Computed values

Q: What does r²SCAN on HSE06 geometries give for a substitutional Sr impurity at the Al site ($\mathrm{Sr_{Al}}$) in w-aluminum nitride (charge +2, spin 3/2, about Cs symmetry, nucleus: Al with 4 N at 1.85 to 1.92 Å, 1.92 Å from the atom with the most spin, mean of 2 alike) (remark: the ground state is unsure)?
A: The ²⁷Al nuclear quadrupole coupling constant (NQCC) is 6.63 MHz and the Voronoi atomic spin population ρ is -0.005 electrons.

Task: estimate the PBEsol on HSE06 geometries result for Ir on Al's site in alpha-Al2O3 (R-3c) (charge +3, spin 3/2, about C3 symmetry, nucleus: Al with 6 O at 1.78 to 2.12 Å, 2.92 Å from the atom with the most spin, mean of 3 alike).
Answer: ²⁷Al nuclear quadrupole coupling constant (NQCC) -4.18 MHz and Voronoi atomic spin population ρ 0.005 electrons